formula; system; functional; remark; result
CH3I adsorbed on Mo(321); -; optB88-vdW//rev-vdW-DF2; the same calculation in rev-vdW-DF2 missed its lab check on binding energies; "harmonic Gibbs free energy of adsorption at 10 Pa and 200 °C -0.20 eV; harmonic Gibbs free energy of adsorption at 10 Pa and 300 °C 0.02 eV; harmonic Gibbs free energy of adsorption at 10 Pa and 400 °C 0.24 eV"
MgSiO3 glass; reaction Si-O + H2O → Si-OH + H-O of one molecule with one Si-O bond, at one 1.62 Å bond picked as typical, with the attacked Si bonded to 4 O, and the leaving O to 2 Si at an angle of 122° to the bond; rev-vdW-DF2 on r2SCAN+rVV10 geometries; "barely checked against measurements; a learned potential made the glass; other bonds change too; probably about 0.2 eV too low, to judge by coupled cluster on molecules; the search is unsure in glasses with a metal; the highest of 2 saddles; includes the molecule's move from another atom, where it may react more easily; the attacked bond doesn't fully break"; transition-state energy above the molecule's lowest state beside the bond 1.53 eV